First-principles data

Compound & System & Method & Remark & Binding energy (positive if bound) relative to interstitial H 2.8 Å into the amorphous SiO2 (Fermi level at the VBM of orthorhombic Hf0.5Zr0.5O2) [eV] \\
\hline
V_O + H near the interface of o-Hf₀.₅Zr₀.₅O₂(100) on amorphous SiO₂ & 1.9 Å into the amorphous SiO2 from interface 1 & r2SCAN & one site in one model; the defect moves or rebonds away from this site; a nearby site is lower; a lower state of another sort isn't counted; the passivant doesn't stay bonded at the defect; not checked against measurements & -0.04 \\